{"compound": "monoclinic ordered W0.75Mo0.25", "space_group": "P2/m", "method": "r2SCAN", "unscreened plasma energy of the conduction electrons [eV]": 7.57, "lowest of the three principal unscreened plasma energies [eV]": 7.48, "lowest plasmon energy ħω_pl [eV]": 10.59, "α_s (opaque sample) [%]": 37, "visible light transmittance of a 10 nm film [%]": 16, "hyperbolic spectral bandwidth Δ(ħω) [eV]": 0.00}